Simulation summary

NiPd₂Zn₄Ga in I4/mcm; a learned potential, Reuss's bound at 300 K, on a structure that the potential relaxed and DFT didn't; Reuss bulk modulus at 300 K by a learned potential 119.1 GPa